First-principles data

| crystal | symmetry | case | functional | remark | result |
|---|---|---|---|---|---|
| Ru at the Ir/α-Al₂O₃ coincidence phase boundary, (111) plane of Ir against the Al-terminated (0001) plane of α-Al₂O₃ | - | 1 solute per 0.77 nm², 3:1 surface unit cell match, twist angle 30°, Al₂O₃ strain -1.1% and -1.1% | PBEsol | the same calculation in r2SCAN missed its lab check; an idealized interface, with no sites tried inside the Al2O3; the cell's two interfaces act on each other across the thin layer | Rice-Wang change in work of separation per solute atom, solute on the Ir fracture surface (negative if embrittling) 0.03 eV |
| a-GaZnO (Ga:Zn = 1:2) | - | O atom (bonded to 1 Ga and 2 Zn; 3.84 Å from the defect) at an O vacancy (charge 0; the missing O was bonded to 4 Zn; nearest metals Zn at 1.7 Å, Zn at 1.8 Å, Zn at 2.0 Å, Zn at 3.1 Å and Zn at 3.3 Å) | LAK on r2SCAN geometries | such values missed their lab check; a learned potential made the glass | ¹⁷O NMR quadrupolar coupling parameter C_Q 4.47 MHz |
| amorphous In-Ga-Zn oxide (In:Ga:Zn = 1:3:6) | - | O atom (bonded to 3 Ga at 1.86 to 1.89 Å), defect-free, quenched sample 7 | HSE06 on r2SCAN geometries | such values missed their lab check; a learned potential made the glass | ¹⁷O NMR quadrupolar coupling parameter C_Q 5.77 MHz |
| a-InZnO (In:Zn = 5:1) | - | O atom (bonded to 4 In; 3.42 Å from the defect) at interstitial H (charge -1; as a hydroxyl; nearest metals In at 2.6 Å, In at 3.0 Å, In at 3.0 Å, In at 3.3 Å and In at 3.3 Å) | HSE06 on r2SCAN geometries | such values missed their lab check; a learned potential made the glass; the structure isn't a minimum in HSE06; it may ionize in a larger cell; metals trap two of the electrons, and in HSE06 such forms are almost never as stable as charge +1; includes a lasting rearrangement of the glass; the sign means little, as η is near 1 | ¹⁷O NMR quadrupolar coupling parameter C_Q 1.85 MHz |
| tantalum(III) nitride | P6̄m2 | vacancy-mediated migration of In, N-site substitutional–vacancy pair, vacancy also on the N site | PBEsol on r2SCAN geometries | the same calculation in r2SCAN missed its lab check; may not be converged with the cell's size; a structure wasn't relaxed in its final electronic state | extrinsic diffusion activation energy (fixed vacancy concentration) 2.96 eV |
| CH₂C(C)CH on Al-terminated D0₂₃-ZrAl₃(110) | - | - | rev-vdW-DF2 | - | net charge of the adsorbed species by Bader analysis -3.48 e; ΔΦ upon adsorption (1 adsorbate per 1.47 nm²) -0.10 eV; highest harmonic vibrational frequency of the adsorbate 3019 cm-1 |
| hydroxylated α-Al₂O₃(0001), with 15.3 bridging OH per nm² | - | reaction O-H* + Ti(C5Me5)(OMe)3 → O-Ti(C5Me5)(OMe)2* + MeOH (first ligand exchange), A_cell = 1.37 nm² | rev-vdW-DF2//r2SCAN+rVV10 | not checked against measurements; other bonds change too | net energy change from isolated reactants to isolated products 0.08 eV; ΔE_rxn from separated reactants to products still adsorbed on the surface -0.66 eV; ΔE_des (gaseous product) 0.74 eV |
| amorphous phase of In-Ga-Zn-O with 5:1:6 cation stoichiometry | - | O atom (neighbours Zn at 1.94 Å (which has 4 O), Zn at 2.08 Å (5 O), In at 2.12 Å (6 O)), defect-free quenched configuration #7, spectral broadening 1 eV, measured ZnO peak used as the energy calibration standard | r2SCAN with a full core hole | not checked against measurements; a learned potential made the glass | O K-edge σ_abs at peak 1 of 4 1.21 Mb; O K-edge XANES peak height (absolute cross section, 2nd of 4 peaks) 0.68 Mb; σ_peak (O K-edge XAS, peak 3 of 4) 0.62 Mb; O K-edge NEXAFS peak height (absolute cross section, 4th of 4 peaks) 0.40 Mb |
| the gas-phase dissociative electron attachment e⁻ + Co(CO)2(NO)(PH3) → Co(CO)2(PH3) + NO⁻ | - | - | CCSD(T)//ωB97X-D3(BJ) | not checked against measurements; some of this molecule's thresholds have a large triples correction; spin-contaminated | thermochemical threshold E_th(0 K) 2.34 eV |
| a shorted capacitor of polar (Pca21) HfO2 (001) between W(110) electrodes | - | 8 cation planes thick, bcc W strained to fit the film, abrupt single-domain model, polarization counted from cubic fluorite, with 1/2 H added for each outermost cation at its top interface, polarized away from the top interface | r2SCAN+rVV10 | not checked against measurements | out-of-plane polarization P_z of the film's central structure, evaluated at zero field with cubic fluorite as the reference 56.8 μC/cm2; D (mid-film) 57.6 μC/cm2; out-of-plane strain at the film centre with respect to bulk constrained to the same in-plane lattice -0.2 %; mean bulk cation–anion polar displacement along the out-of-plane direction 0.29 Å |
| hydroxylated α-cristobalite SiO₂(101) (single silanols, 4.9 OH/nm²) | - | surface O atom (bonded to H and Si, and to In of the adsorbate; donating an H bond to O; 0.1 Å below the adsorbate-free surface's top heavy atom) beside intact adsorbed InBr3, coverage 0.61 × 10¹⁴ cm⁻² | r2SCAN+rVV10 | - | length of the O–H bond 0.98 Å; length of the O–Si bond 1.67 Å; O–In bond length to the adsorbate 2.23 Å; length of the hydrogen bond donated to oxygen, measured between H and the acceptor 2.06 Å |
| a-InGaZnO₄ at a low density of 4.75 g/cm³ | - | In atom (bonded to 5 O; 3.65 Å from the defect) at an O vacancy with one H 3.0 Å away (charge -1; as H on metal; the missing O was bonded to 2 In and 1 Zn; the metals nearest to the vacant site are In at 1.4 Å, In at 2.4 Å, Zn at 2.6 Å, Ga at 3.1 Å and In at 3.7 Å) | HSE06 on r2SCAN geometries | such values missed their lab check, which had only other elements; a learned potential made the glass; metals trap two of the electrons, and in HSE06 such forms are almost never as stable as charge +1 | quadrupole coupling constant C_Q of ¹¹⁵In 363 MHz |